We ran r2SCAN on a neutral Pb vacancy (site 2 of 4) in Pb7SeTe6 (I4/mmm) (28-atom cell, from the pure elements) and found that its E_form is 1.89 eV.

When a (11-20) slab of SnTa4C2P (~8 Å thick, indexed on the ordered crystal's axes, outermost Sn replaced by Si) is calculated with HSE03, the workfunction is 4.21 eV.